DFT results

| formula | space group | case | functional | remark | result |
|---|---|---|---|---|---|
| SiC | No. 186 | Sn replacing Si at an edge-type threading dislocation with an a-type Burgers vector, 4H polytype, Burgers vector 1/3⟨11-20⟩, line along [0001], glide plane (1-100), lowest core structure found, one defect per 10.1 Å of line | DFT (r2SCAN) | this method missed its lab check in Si; may not be converged with the cell's size; a better reconstructed core would probably bind less | dislocation binding energy for a Fermi level 0.69 eV above the valence band maximum, positive if attractive 2.47 eV; dislocation binding energy for a Fermi level 1.38 eV above the valence band maximum, positive if attractive 2.47 eV |
| Si | No. 227 | Ga replacing Si at a full screw dislocation, Burgers vector 1/2⟨110⟩, line along ⟨110⟩, core structure: glide set, reconstructed with a double period, one defect per 15.4 Å of line | HSE06 on r2SCAN geometries | the same calculation in r2SCAN missed its lab check | dislocation binding energy for a Fermi level 0.22 eV above the valence band maximum, positive if attractive 0.28 eV; dislocation binding energy for a Fermi level 0.95 eV above the valence band maximum, positive if attractive 0.27 eV |
| AlP | No. 216 | Si_P substitutional defect at a 30° Shockley partial with Al core, Burgers vector 1/6⟨112⟩, line along ⟨110⟩, glide plane (111), core structure: glide set, with its core atoms paired along the line, one defect per 15.5 Å of line | DFT (r2SCAN) | this method missed its lab check in Si; includes the potential of a charged line, which depends on the cell | dislocation binding energy for a Fermi level 1.04 eV above the valence band maximum, positive if attractive 0.89 eV; dislocation binding energy for a Fermi level 1.85 eV above the valence band maximum, positive if attractive 0.18 eV |
| ZnO | No. 186 | aluminum on the zinc sublattice at a threading mixed dislocation with b = 1/3⟨11-23⟩, Burgers vector 1/3⟨11-23⟩, line along [0001], glide plane (1-100), lowest core structure found, one defect per 10.4 Å of line | HSE06 on r2SCAN geometries | the same calculation in r2SCAN missed its lab check in Si; the core shifts or is rebuilt, so it depends on the defects' spacing; may not be converged with the cell's size | dislocation binding energy for a Fermi level 0.14 eV above the valence band maximum, positive if attractive 0.49 eV; dislocation binding energy for a Fermi level 2.45 eV above the valence band maximum, positive if attractive 0.49 eV |
| Ta | No. 229 | Ta-site V at an edge dislocation with b ∥ ⟨100⟩, Burgers vector ⟨100⟩, line along ⟨011⟩, glide plane (011), one defect per 9.3 Å of line | RPBE on PBEsol geometries | the same calculation in r2SCAN missed its lab check | defect–dislocation interaction energy, with attraction counted as positive 0.92 eV |
| GaAs | No. 216 | P on As's site at the Ga core of the perfect 60° dislocation, Burgers vector 1/2⟨110⟩, line along ⟨110⟩, glide plane (111), core structure: glide set, with a 5/7 ring and a single period, one defect per 16.0 Å of line | HSE06 on r2SCAN geometries | the same calculation in r2SCAN missed its lab check in Si | dislocation binding energy for a Fermi level 0.17 eV above the valence band maximum, positive if attractive 0.13 eV; dislocation binding energy for a Fermi level 1.08 eV above the valence band maximum, positive if attractive 0.13 eV |
| GaSb | No. 216 | Te substituting for Sb at the Sb core of a 90° Shockley partial, Burgers vector 1/6⟨112⟩, line along ⟨110⟩, glide plane (111), core structure: glide set, with the double-period reconstruction, one defect per 17.3 Å of line | dielectric-dependent r2SCAN hybrid on r2SCAN geometries | the same calculation in r2SCAN missed its lab check in Si; includes the potential of a charged line, which depends on the cell; an electronic state is unsure | defect–dislocation interaction energy at EF = Eg/2 above the VBM, attraction counted as positive, charge -1 at the core and +1 in bulk 0.62 eV |
| GaP | F-43m | interstitial Ni at the Ga core of the 90° Shockley partial, Burgers vector 1/6⟨112⟩, line along ⟨110⟩, glide plane (111), core structure: glide set, with the double-period reconstruction, one defect per 15.4 Å of line | HSE06 on r2SCAN geometries | the same calculation in r2SCAN missed its lab check in Si; includes the potential of a charged line, which depends on the cell | dislocation binding energy for a Fermi level 0.75 eV above the valence band maximum, positive if attractive 1.34 eV; dislocation binding energy for a Fermi level 1.72 eV above the valence band maximum, positive if attractive 0.53 eV |
| AlN | No. 186 | Si_Al at the perfect basal screw dislocation, Burgers vector 1/3⟨11-20⟩, line along ⟨11-20⟩, core structure: shuffle set, in the middle of a six-membered ring, one defect per 12.4 Å of line | dielectric-dependent r2SCAN hybrid on r2SCAN geometries | the same calculation in r2SCAN missed its lab check in Si | defect–dislocation binding energy for q = +1, positive for attraction 0.14 eV |
| GaN | No. 186 | Cu interstitial at a perfect basal screw dislocation, Burgers vector 1/3⟨11-20⟩, line along ⟨11-20⟩, core structure: shuffle set, in the middle of a six-membered ring, one defect per 12.7 Å of line | dielectric-dependent r2SCAN hybrid on r2SCAN geometries | the same calculation in r2SCAN missed its lab check in Si; the core shifts or is rebuilt, so it depends on the defects' spacing | defect–dislocation binding energy for q = +1, positive for attraction 2.14 eV |
| CdTe | No. 216 | Cu interstitial at the Cd-terminated core of the Frank partial dislocation of interstitial character, Burgers vector 1/3⟨111⟩, line along ⟨110⟩, fault plane (111), lowest core structure found, one defect per 18.5 Å of line | HSE06 on r2SCAN geometries | the same calculation in r2SCAN missed its lab check in Si; includes the potential of a charged line, which depends on the cell | defect–dislocation binding energy for q = +1, positive for attraction 0.58 eV |
| Ge | No. 227 | Se replacing Ge at a full screw dislocation, Burgers vector 1/2⟨110⟩, line along ⟨110⟩, core structure: glide set, reconstructed with a double period, one defect per 16.1 Å of line | DFT (r2SCAN) | this method missed its lab check in Si; the clean core has a lower form, which was corrected for; the clean dislocation would itself be charged | binding energy to the dislocation, positive if they attract, Fermi level 48% of the way up the gap, charge 0 at the core and +1 in the bulk 1.32 eV |
| BAs | F-43m | Ge on B's site at the As core of the 90° Shockley partial, Burgers vector 1/6⟨112⟩, line along ⟨110⟩, glide plane (111), core structure: glide set, with the double-period reconstruction, one defect per 13.5 Å of line | dielectric-dependent r2SCAN hybrid on r2SCAN geometries | the same calculation in r2SCAN missed its lab check in Si; the core shifts or is rebuilt, so it depends on the defects' spacing; includes the potential of a charged line, which depends on the cell | binding energy to the dislocation, positive if they attract, Fermi level 46% of the way up the gap, charge -1 at the core and +1 in the bulk 1.62 eV |
| W | No. 229 | W-site Ar impurity at the mixed dislocation (b = 1/2⟨111⟩, character angle 71°), Burgers vector 1/2⟨111⟩, line along ⟨111⟩, glide plane (110), one defect per 8.2 Å of line | RPBE on PBEsol geometries | the same calculation in r2SCAN missed its lab check | defect–dislocation interaction energy, with attraction counted as positive 2.45 eV |
| InP | F-43m | interstitial Li at the In core of the 30° Shockley partial, Burgers vector 1/6⟨112⟩, line along ⟨110⟩, glide plane (111), core structure: glide set, with its core atoms paired along the line, one defect per 16.7 Å of line | DFT (r2SCAN) | this method missed its lab check in Si; includes the potential of a charged line, which depends on the cell | dislocation binding energy for a Fermi level 0.56 eV above the valence band maximum, positive if attractive 0.36 eV; dislocation binding energy for a Fermi level 1.01 eV above the valence band maximum, positive if attractive 0.36 eV |
| AlAs | No. 216 | Cu_i at the As-terminated core of the 90° Shockley partial, Burgers vector 1/6⟨112⟩, line along ⟨110⟩, glide plane (111), core structure: glide set, with the double-period reconstruction, one defect per 16.1 Å of line | HSE06 on r2SCAN geometries | the same calculation in r2SCAN missed its lab check in Si; includes the potential of a charged line, which depends on the cell | dislocation binding energy for a Fermi level 0.77 eV above the valence band maximum, positive if attractive -0.04 eV; dislocation binding energy for a Fermi level 1.45 eV above the valence band maximum, positive if attractive 2.06 eV |
| AlSb | No. 216 | Ga_Al substitutional defect at a 30° Shockley partial with Sb core, Burgers vector 1/6⟨112⟩, line along ⟨110⟩, glide plane (111), core structure: glide set, with its core atoms paired along the line, one defect per 17.5 Å of line | HSE06 on r2SCAN geometries | the same calculation in r2SCAN missed its lab check in Si | dislocation binding energy for a Fermi level 0.14 eV above the valence band maximum, positive if attractive 0.02 eV; dislocation binding energy for a Fermi level 1.01 eV above the valence band maximum, positive if attractive 0.02 eV |
| BN | F-43m | C on B's site at the perfect screw dislocation, Burgers vector 1/2⟨110⟩, line along ⟨110⟩, lowest core structure found, one defect per 10.2 Å of line | dielectric-dependent r2SCAN hybrid on r2SCAN geometries | the same calculation in r2SCAN missed its lab check in Si | defect–dislocation interaction energy at EF = Eg/2 above the VBM, attraction counted as positive, charge -1 at the core and +1 in bulk 1.19 eV |
| ZnS | No. 216 | Li substituting for Zn at the Zn core of a 30° Shockley partial, Burgers vector 1/6⟨112⟩, line along ⟨110⟩, glide plane (111), core structure: glide set, unreconstructed, one defect per 15.2 Å of line | HSE06 on r2SCAN geometries | the same calculation in r2SCAN missed its lab check in Si; includes the potential of a charged line, which depends on the cell | dislocation binding energy for a Fermi level 1.05 eV above the valence band maximum, positive if attractive 0.93 eV; dislocation binding energy for a Fermi level 2.42 eV above the valence band maximum, positive if attractive 0.93 eV |
| Ni | No. 225 | substitutional W on the Ni site at the 1/2⟨110⟩ edge dislocation, Burgers vector 1/2⟨110⟩, line along ⟨112⟩, glide plane (111), one defect per 8.7 Å of line | r2SCAN on RPBE geometries | this method missed its lab check | defect–dislocation interaction energy, with attraction counted as positive 0.37 eV |
| Au | No. 225 | substitutional Zn on the Au site at the 1/2⟨110⟩ 60° dislocation, Burgers vector 1/2⟨110⟩, line along ⟨110⟩, glide plane (111), one defect per 8.7 Å of line | r2SCAN on PBEsol geometries | this method missed its lab check in other metals | defect–dislocation interaction energy, with attraction counted as positive 0.09 eV |
| Mo | No. 229 | Mo-site Sb at an edge dislocation with b ∥ ⟨100⟩, Burgers vector ⟨100⟩, line along ⟨011⟩, glide plane (011), one defect per 8.9 Å of line | RPBE on PBEsol geometries | the same calculation in r2SCAN missed its lab check in other metals | defect–dislocation interaction energy, with attraction counted as positive 1.48 eV |
| BP | No. 216 | P substituting for B at the B core of a 30° Shockley partial, Burgers vector 1/6⟨112⟩, line along ⟨110⟩, glide plane (111), core structure: glide set, with its core atoms paired along the line, one defect per 12.8 Å of line | HSE06 on r2SCAN geometries | the same calculation in r2SCAN missed its lab check in Si; includes the potential of a charged line, which depends on the cell | dislocation binding energy for a Fermi level 0.16 eV above the valence band maximum, positive if attractive 1.85 eV; dislocation binding energy for a Fermi level 1.69 eV above the valence band maximum, positive if attractive 1.78 eV |
| Pd | No. 225 | substitutional Nb on the Pd site at the 1/2⟨110⟩ edge dislocation, Burgers vector 1/2⟨110⟩, line along ⟨112⟩, glide plane (111), one defect per 9.5 Å of line | RPBE on PBEsol geometries | the same calculation in r2SCAN missed its lab check in other metals | defect–dislocation interaction energy, with attraction counted as positive 0.00 eV |
| Al | No. 225 | O interstitial at the (1/2)⟨110⟩ dislocation of 60° character, Burgers vector 1/2⟨110⟩, line along ⟨110⟩, glide plane (111), one defect per 8.5 Å of line | RPBE on PBEsol geometries | the same calculation in r2SCAN missed its lab check | defect–dislocation interaction energy, with attraction counted as positive 0.15 eV |
| Ag | No. 225 | substitutional Zr on the Ag site at the 1/2⟨110⟩ edge dislocation, Burgers vector 1/2⟨110⟩, line along ⟨112⟩, glide plane (111), one defect per 9.9 Å of line | RPBE on PBEsol geometries | the same calculation in r2SCAN missed its lab check | defect–dislocation interaction energy, with attraction counted as positive 0.03 eV |